First-principles data

## Al2Se3Te2Zn2 (P-3m1)
rVV10 results
mean electron mass: 0.29 m_e

## hexagonal delafossite CuO2Y, +1.6% axial strain in the [0001] direction
r2SCAN+D3(BJ)-ATM results
static permittivity: 10

## CGeSi6 (Cm)
PBEsol results
volume: 17 Å³/atom

## GaAlNP (P3m1), -1.5% uniaxial strain along [11-20]
SOGGA11 results
remark: without LO-TO splitting
top optical phonon: 707 cm-1

## As2Na2Th (P-3m1)
PBEsol results
lowest optical phonon at the zone centre (negative if imaginary): 109.1 cm⁻¹
mean electronic relative permittivity: 10.66
long-wavelength refractive index (mean over directions): 3.265

## Sr4PbS5 (I4/mmm)
PET-MAD-S 1.6 (machine-learned potential) results
lowest optical phonon at the zone centre (negative if imaginary): 40.15 cm⁻¹

## Ir4P4STe3 (R3), biaxially strained by -1.5% in the (0001) plane
r2SCAN results
volume: 17 Å³/atom

## As2SSc3 (P-3m1)
PBEsol results
volume: 19 Å³/atom